{"compound": "TaVPt6", "space_group": "Cmmm", "system": "+2.4% biaxial strain in the (001) plane, other dimensions held", "method": "PBEsol", "net moment [μB per atom]": 0.1}